We ran r2SCAN+rVV10 on Fm-3m Ni(111) on P63mc CdSe(10-10) (remark: this method failed a lab check: work of separation) and found that its work of separation is 1.47 J/m².

When TaN(10-10) (P-6m2) on a perovskite SrBiO3(010) substrate is calculated with r2SCAN+rVV10 (remark: this method failed a lab check: work of separation), the work of separation is 2.10 J/m².

We ran r2SCAN+rVV10 on hcp Er(10-10) on a TiO2(112) (I41/amd) substrate (remark: this method failed a lab check: work of separation) and found that its work of separation is 2.68 J/m².

We ran r2SCAN+rVV10 on cubic RbCl(100) on a tetragonal Ca4As2O(001) substrate and found that its work of separation is 0.71 J/m², its shortest distance across is 2.84 Å and its interface dipole is -1.40 eV.